## Sc2Ti2Sn2N in I4/mmm, (001) surface, 14.7 Å film
TASK results
calculated VBM–CBM gap: 0.00 eV

## SrAuBi2, (100) film, about 7 Å thick (on the ordered crystal's own axes), with Ca for the outermost Sr
r2SCAN results
calculated VBM–CBM gap: 0.00 eV

## (101̄0) trigonal AlAuNiZr surface in P3̄m1, 3.7 Å film
r2SCAN+SOC results
calculated VBM–CBM gap: 0.00 eV

## tetragonal Ru₄GeSi₃ in P4/mmm
r2SCAN results
calculated VBM–CBM gap: 0.00 eV